First-principles data

[Zn(C₃H₃O₄)(H₂O)₅]⁺(aq), octahedral, singlet, ligand bound by 1 carboxyl O, protonated at carboxyl O; ligand, in any protonation state: malonate
functional: B3LYP-D4/C-PCM with 12 explicit outer waters
mean bond length from Zn to the ligand's carboxyl O: 2.118 Å
mean bond length from Zn to water: 2.146 Å
number of hydrogen bonds donated to the outer waters: 8
number of hydrogen bonds accepted from the outer waters: 8

aqueous [Zn(C2O4)2(H2O)]²⁻, trigonal bipyramidal, singlet, ligand bound by 4 carboxyl O; ligand, in any protonation state: oxalate
functional: B3LYP-D4/C-PCM with 12 explicit outer waters
mean bond length from Zn to the ligand's carboxyl O: 2.061 Å
mean bond length from Zn to water: 2.018 Å
number of hydrogen bonds donated to the outer waters: 2
number of hydrogen bonds accepted from the outer waters: 9

aqueous [Zn(C3H6NO2)(H2O)4]⁺, octahedral, singlet, ligand bound by 1 amine N and 1 carboxyl O; ligand, in any protonation state: L-alaninate
functional: B3LYP-D4/C-PCM with 12 explicit outer waters
mean bond length from Zn to the ligand's carboxyl O: 2.094 Å
mean bond length from Zn to the ligand's amine N: 2.121 Å
mean bond length from Zn to water: 2.176 Å
number of hydrogen bonds donated to the outer waters: 9
number of hydrogen bonds accepted from the outer waters: 5

[Zn(C₂H₄NO₂)(OH)(H₂O)₃](aq), octahedral, singlet, ligand bound by 1 amine N and 1 carboxyl O; ligand, in any protonation state: glycinate
functional: B3LYP-D4/C-PCM with 12 explicit outer waters
mean bond length from Zn to the ligand's carboxyl O: 2.140 Å
mean bond length from Zn to the ligand's amine N: 2.144 Å
mean bond length from Zn to hydroxide: 2.009 Å
mean bond length from Zn to water: 2.225 Å
number of hydrogen bonds donated to the outer waters: 8
number of hydrogen bonds accepted from the outer waters: 7